With CCSD(T)//PBE0-D3(BJ), we obtain for the gas-phase reaction AgCl(CNMe) → AgCl + CNMe (CNMe: methyl isocyanide) (remark: not checked against measurements) a BDE_298 of 163.0 kJ/mol.
With ωB97M-V//ωB97X-D3(BJ), we obtain for loss of Cl⁺ from gas-phase NbCl4(NCO)⁺ leaving neutral NbCl3(NCO) (remark: not checked against measurements) a reaction energy for dissociation at 0 K of 5.78 eV.
With transition-state theory on RPBE//r2SCAN+rVV10, we obtain for the reaction O-HfCl3* + H2O → O-HfCl2(OH)* + HCl (co-reactant's ligand exchange; following O-H* + HfCl4 → O-HfCl3* + HCl; the grafted Hf is bonded to one O and one OH of the surface) on OH-terminated amorphous HfO2 (6.7 OH/nm²) (1.19 nm² slab cell) (remark: r2SCAN+rVV10 missed its lab check on barriers; one patch of a glass that a learned potential made; the barrier may be largely the molecule's release from another site; the products lie above the transition state) a log10 of the reaction rate per free site in s⁻¹ from the gas at 1 Torr and 100 °C of -2.1, a log10 of the reaction rate per free site in s⁻¹ from the gas at 1 Torr and 200 °C of -1.2, a log10 of the reaction rate per free site in s⁻¹ from the gas at 1 Torr and 300 °C of -0.6, a log10 of the reaction rate per free site in s⁻¹ from the gas at 1 Torr and 400 °C of -0.2, a base-10 logarithm of the rate constant (s⁻¹) at 100 °C, with the adsorbed state as the initial state of 4.9 and a base-10 logarithm of the rate constant (s⁻¹) at 200 °C, with the adsorbed state as the initial state of 6.5.
Calculations on the orthorhombic NiSi(011) surface (Pnma) (outer planes as cut: Ni2/Si2/Si2/Ni2 at depths of 0.0/0.8/1.7/2.5 Å, axes: 5.2 × 3.4 × 5.6 Å) with rev-vdW-DF2 (remark: not checked against measurements) yield a surface energy σ of 2.57 J m-2.
Calculations on a single substitutional Zn impurity in the surface plane of W(100) with r2SCAN+rVV10 on rescaled rev-vdW-DF2 geometries (remark: the same calculation in rev-vdW-DF2 missed its lab check on pure metals; a whole plane shifted sideways, so it may depend on the slab's size) yield a substitutional energy of Zn at the W site (μ_Zn and μ_W from the pure solids) of -0.81 eV and a segregation energy E_seg with respect to the same type of site at a depth of 4.6 Å (negative if this site is favoured) of -2.27 eV.
With ωB97M-V//ωB97X-D3(BJ), we obtain for gaseous NI3 (name: nitrogen triiodide) a ΔE_relax (cation, neutral geometry → cation geometry) of -0.56 eV and an energy of the optimised anion relative to the vertically formed anion of -0.43 eV.
With ωB97M-V/SMD//B3LYP-D4, we obtain for Al–N bond rupture by aqueous HF2⁻ attack on the [Al(OH)3–NH2]⁻ cluster used to model AlN in alkali (3 extra explicit H2O, [etchant] = 1 M, incoming ligand coordinates to the metal first) (remark: this method missed its lab check; continuum solvation is poor at so high a charge; includes the metal's uptake of water; the metal may hold too few waters) a complexation free energy at 25 °C (reactant complex minus separated reactants) of -34.2 kJ/mol, a G(TS1) − G(separated reactants) for Al–F formation at 25 °C of -21.6 kJ/mol, a free energy at 25 °C of the intermediate with the bond unbroken and a new non-aqua ligand on the metal centre, relative to the isolated reactants of -75.0 kJ/mol, a ΔG of TS2 vs. separated reactants (Al–N cleavage, 25 °C) of -65.7 kJ/mol and a relative free energy of the product complex (PC) at 25 °C, with the sum of the isolated reactants set to zero of -76.8 kJ/mol.
Calculations on SiH3CH3 adsorption on Ni-terminated δ-Ni2Si(100), axes ordered b < a < c with rev-vdW-DF2 (remark: this method missed its lab check on binding energies) yield a G_ads (harmonic), 10 Pa, 200 °C of -0.60 eV, a G_ads (harmonic), 10 Pa, 300 °C of -0.36 eV and a G_ads (harmonic), 10 Pa, 400 °C of -0.12 eV.
With r2SCAN, we obtain for a free-standing 1.16 nm thick (100) film of Ir (Fm-3m) (6 atomic layers, with 6.7 F atoms/nm² adsorbed in an ordered layer on the top face) a vertical distance of fluorine above the slab's uppermost atom of 1.56 Å and a d_min(F_ads–Ir) of 2.11 Å.
With optB88-vdW//rev-vdW-DF2, we obtain for cyclo-C(CHCH2)CCHCHCH_ads at the Ru(10-15) surface (remark: the same calculation in rev-vdW-DF2 missed its lab check) a formation energy with CH4(g) and H2(g) as reference states of 5.29 eV.
With ωB97M-V//ωB97X-D3(BJ), we obtain for the gas-phase reaction SiCl3(CH2CH2CH3) + Si(OH)2(OSiH3)2 → Si(OH)(OSiH3)2(OSiCl2(CH2CH2CH3)) + HCl (second reactant: a molecular model of a geminal silanol; surface modeled: silica) a ratio of the Eckart tunneling-corrected to the uncorrected rate constant for the highest TS at 100 °C of 1, a ratio of the Eckart tunneling-corrected to the uncorrected rate constant for the highest TS at 200 °C of 1, a ratio of the Eckart tunneling-corrected to the uncorrected rate constant for the highest TS at 300 °C of 1 and a ratio of the Eckart tunneling-corrected to the uncorrected rate constant for the highest TS at 400 °C of 1.
With r2SCAN, we obtain for the 30° Shockley partial in GaSb (F-43m) (Burgers vector 1/6⟨112⟩, line along ⟨110⟩, glide plane (111), core structure: glide set, with its core atoms paired along the line, dipole array with cores 21 Å apart) (remark: not checked against measurements) a min. bond angle (Ga core) of 87 degrees, a largest bond angle in the Ga core of 130 degrees, a minimum relative change in atomic Voronoi volume at the Ga core, relative to bulk of -5.2 % and a max[(V_Voronoi − V_bulk)/V_bulk] over atoms at the Ga core of 9.8 %.
With HSE06 on r2SCAN geometries, we obtain for a Zn atom (bonded to 4 O at 1.91 to 2.04 Å) in amorphous In-Ga-Zn oxide (In:Ga:Zn = 5:1:3) (defect-free, quenched sample 4) (remark: such values missed their lab check; a learned potential made the glass) a nuclear quadrupole coupling constant C_Q of ⁶⁷Zn of -21.2 MHz.
Calculations on the gas-phase ion-pair formation e⁻ + GeMe3(SiH3) → GeMe3⁺ + SiH3⁻ + e⁻ with CCSD(T)//ωB97X-D3(BJ) (remark: not checked against measurements) yield a thermodynamic threshold energy at 0 K of 8.13 eV.
With optB86b-vdW on r2SCAN geometries, we obtain for Al on W's site in W2C (P-31m) (remark: not checked against measurements) an Al impurity formation energy, referenced to bulk Al and bulk W of 0.22 eV.
With PBEsol, we obtain for Pd cluster with 6 atoms on Mo(110) (non-reacted adsorption configuration) (remark: the same calculation in r2SCAN+rVV10 missed its lab check) an energy of the heaped or upright form less the flat-lying form of 1.69 eV.
With LAK on r2SCAN geometries, we obtain for an O atom (bonded to 1 In and 2 Ga; 3.14 Å from the defect) at an O vacancy (charge +2; the missing O was bonded to 2 In and 1 Ga; nearest metals In at 2.1 Å, In at 2.7 Å, Ga at 3.0 Å, Ga at 3.1 Å and Ga at 3.2 Å) in amorphous ternary oxide containing indium and gallium in a mole ratio of 1 to 1 (remark: such values missed their lab check; a learned potential made the glass; includes a lasting rearrangement of the glass) a ¹⁷O quadrupolar coupling constant C_Q of -4.65 MHz.
With r2SCAN+rVV10, we obtain for the reaction SiCl2(g) → SiCl2* (addition to dangling bonds; the Si atom bridges the two sites) at two neighbouring atoms of a step's edge (bare Si and bare Si) on otherwise H-passivated 4H-SiC(000-1) surface with bilayer-high steps (2.62 nm² slab cell) (remark: a structure isn't fully relaxed; its electronic state is in doubt) a zero-point energy correction to the reaction energy from the separated reactants to the product of 0.08 eV.
With r2SCAN, we obtain for an O atom (bonded to 2 Ga and 2 Zn; to 2 Ga and 1 Zn without the defect; 3.02 Å from the defect) at interstitial H (charge -1; as a hydroxyl; nearest metals Ga at 2.4 Å, Zn at 2.4 Å, Zn at 2.6 Å, Zn at 2.7 Å and Zn at 2.9 Å) in amorphous indium gallium zinc oxide with an atomic ratio of In:Ga:Zn = 2:1:2 (remark: such values missed their lab check; a learned potential made the glass; metals trap two of the electrons, and in HSE06 such forms are almost never as stable as charge +1; includes a lasting rearrangement of the glass) a ¹⁷O quadrupolar coupling constant C_Q of 3.98 MHz and an asymmetry parameter of the nuclear quadrupole interaction of 0.44.
Calculations on the reaction CH3CH2C(O)CHCHC* → CH3CHC(O)CHCHC* + H* on Rh(211) with harmonic transition-state theory on optB88-vdW//rev-vdW-DF2 (remark: the same calculation in rev-vdW-DF2 missed its lab check on barriers) yield a log10 k_fwd (s⁻¹) at 200 °C of 8.5, a log10 k_fwd (s⁻¹) at 300 °C of 9.4, a log10 k_fwd (s⁻¹) at 400 °C of 10.0 and a log10 of the backward rate constant in site⁻¹ s⁻¹ at 300 °C and unit coverages of 7.0.
With LAK on r2SCAN geometries, we obtain for the 24 In atoms in amorphous ternary oxide containing indium and gallium in a mole ratio of 1 to 2 (melt-quench model no. 2, without defects) (remark: such values missed their lab check, which had only other elements; a learned potential made the glass) a mean absolute ¹¹⁵In quadrupolar coupling constant C_Q over all sites of 212 MHz, a mean absolute ¹¹⁵In quadrupolar coupling constant C_Q over the 14 sites coordinated by 5 O atoms of 232 MHz and a mean absolute ¹¹⁵In quadrupolar coupling constant C_Q over the 10 sites coordinated by 6 O atoms of 185 MHz.
With scalar-relativistic r2SCAN, we obtain for the Y + Nb system (two neutral atoms in free space) (lowest-lying state found, taken as positive with the positive pole at Nb) a net electric dipole at a pair distance of 0.3 Å of -0.94 D, a net electric dipole at a pair distance of 0.4 Å of 1.66 D, a net electric dipole at a pair distance of 0.45 Å of -0.43 D, a net electric dipole at a pair distance of 0.5 Å of -0.45 D, a net electric dipole at a pair distance of 0.6 Å of -0.44 D and a net electric dipole at a pair distance of 0.7 Å of -0.56 D.
With RPBE on rescaled rev-vdW-DF2 geometries, we obtain for Sb substituting for one Ta atom at a depth of 4.0 Å in Al-terminated Al3Ta(110) (optimized geometry has Sb off its nominal site) (remark: the same calculation in rev-vdW-DF2 missed its lab check on pure metals) a substitutional incorporation energy (Sb source: gaseous SbH3 minus 3/2 H2, Ta sink: crystalline Ta) of 1.92 eV.
Calculations on lanthanum–gallium co-doped tetragonal ZrO2 (P42/nmc), on 6.25% and 6.25% of cation sites respectively, with 3.12% of O sites vacant as compensation (unstressed, disorder represented by a single Zr28La2Ga2O62 quasirandom cell) with PBEsol (remark: not checked against measurements) yield a shortest cell edge in the pseudocubic setting of 5.102 Å, an intermediate axis length of the pseudocubic unit cell of 5.150 Å and a longest pseudocubic lattice parameter of 5.152 Å.
Calculations on TiO2 in the rutile structure with Hf occupying 1 of the Ti sites in 8 formula units ((110) film, +2% biaxial strain, space group C2/m, ideal rutile axes with a ≤ b) with PBEsol on r2SCAN+rVV10 geometries (remark: this method missed its lab check; for one orientation of the dopants; its symmetry isn't settled) yield an electronic dielectric constant along a of 6.49, an ε∞ along b of 6.49 and a c-axis electronic dielectric constant of 7.82.
With vdW-DF2, we obtain for HF/W2N(001) (clean surface, tetragonal β-Mo2N-type phase) (non-dissociative adsorption, θ = 0.68 nm⁻²) (remark: the same calculation in r2SCAN+rVV10 missed its lab check; the clean slab has a lower form in this method; the surface is metastable, as it has a lower form; at best metastable, as a reacted form is lower in r2SCAN+rVV10) an adsorption energy, defined as E(adsorbate/surface) − E(surface) − E(free adsorbate) of -0.38 eV.
With r2SCAN, we obtain for an In atom (bonded to 5 O at 2.08 to 2.25 Å) in amorphous In-Ga-Zn oxide (In:Ga:Zn = 2:1:1) (defect-free, quenched sample 6) (remark: such values missed their lab check, which had only other elements; a learned potential made the glass) a QCC C_Q for In-115 of -167 MHz and an asymmetry parameter of the nuclear quadrupole interaction of 0.33.
With harmonic transition-state theory on r2SCAN+rVV10//rev-vdW-DF2, we obtain for the Mo(CH3NCH2)* ⟶ Mo* + CH3NCH2* dissociation on the Si-terminated (110) facet of Mo3Si (remark: the same calculation in rev-vdW-DF2 missed its lab check on barriers) a log10 k_fwd (s⁻¹) at 200 °C of 0.5, a log10 k_fwd (s⁻¹) at 300 °C of 2.7, a log10 k_fwd (s⁻¹) at 400 °C of 4.2 and a log10 of the backward rate constant in site⁻¹ s⁻¹ at 300 °C and unit coverages of 7.4.
With r2SCAN+rVV10, we obtain for the reaction [C2H5O]* + Hf(MeCp)2Me(OMe) → Me* + [C2H5O]Hf(MeCp)2(OMe) (Hf(MeCp)2Me(OMe) = methoxo(methyl)bis(methylcyclopentadienyl)hafnium) at a full inhibitor layer of ethanol (bound by EtOH → C2H5O* + ½ H2; 4.7 per nm²) on Cu (111), bare (lateral cell area: 1.48 nm²) (remark: not checked against measurements; the separated products may be too high) an E(separated products) − E(separated reactants) of -0.27 eV.
Calculations on (0001)-oriented wurtzite Al0.67Sc0.33N between shorted (111)-oriented platinum electrodes (8 cation planes thick, ordered alloy with zigzag chains of the rarer cation, at +2% biaxial strain, fcc Pt strained to fit the film, abrupt single-domain model, planes counted from the interface that the polarization points away from) with r2SCAN+rVV10 (remark: not checked against measurements) yield an out-of-plane polar cation–anion displacement in cation layer 7 of 0.44 Å and an out-of-plane polar cation–anion displacement in cation layer 8 of 0.48 Å.
With RPBE + Boltzmann transport, we obtain for orthorhombic V3B4 (Immm) (remark: the same calculation in r2SCAN missed its lab check) an electron-phonon resistivity at 673 K along [100] of 26.3 μΩ cm, a ρph along the b axis at 673 K of 35.1 μΩ cm, a c-axis phonon-limited resistivity at 673 K of 32.8 μΩ cm and a directionally averaged electron-phonon resistivity at 673 K of 30.9 μΩ cm.
Calculations on polar orthorhombic ZrO2 (space group 29) with a cation-site Ce fraction of 6.25% ((111) epitaxial film, biaxial strain of -3%, alloy modelled by one Zr30Ce2O64 SQS, spatially uniform switching where the spacer layers turn polar and the polar layers turn into spacers) with HSE06 on r2SCAN+rVV10 geometries (remark: not checked against measurements; the path passes a structure below both polar states) yield a polarisation switching barrier of 5.1 meV per formula unit.